First-principles data

CuMg2GaS4 (copper magnesium gallium sulfide) (I-42m, no. 121); GW (G₀W₀@r2SCAN); renormalisation factor Z at the valence-band maximum 0.71; Z_CBM 0.80
lanthanum borogermanate (LaGeBO5) (P3_1, no. 144); GW (G₀W₀@r2SCAN); renormalisation factor Z at the valence-band maximum 0.80; Z_CBM 0.84
Cu2Nb8O21 (copper niobium oxide) (C2/m, no. 12); GW (G₀W₀@r2SCAN); renormalisation factor Z at the valence-band maximum 0.58; Z_CBM 0.75
Ag2InAlSe4 (I-4); GW (G₀W₀@r2SCAN); renormalisation factor Z at the valence-band maximum 0.76; Z_CBM 0.80
perovskite lanthanum scandate; GW (G₀W₀@r2SCAN); renormalisation factor Z at the valence-band maximum 0.77; Z_CBM 0.80
ordered Sn0.875Ge0.125O2 (Immm, no. 71); GW (G₀W₀@r2SCAN); renormalisation factor Z at the valence-band maximum 0.77; Z_CBM 0.84; computed SOC-corrected band gap 3.33 eV
Ag2 Ge1 Mg1 O4 (I-4, no. 82); GW (G₀W₀@r2SCAN); renormalisation factor Z at the valence-band maximum 0.75; Z_CBM 0.81
lisiguangite (BiCuPtS3); GW (G₀W₀@r2SCAN); renormalisation factor Z at the valence-band maximum 0.70; Z_CBM 0.76
CuHg2GaSe4 (copper mercury gallium selenide) (I-42m, no. 121); GW (G₀W₀@HSE06); renormalisation factor Z at the valence-band maximum 0.72; Z_CBM 0.76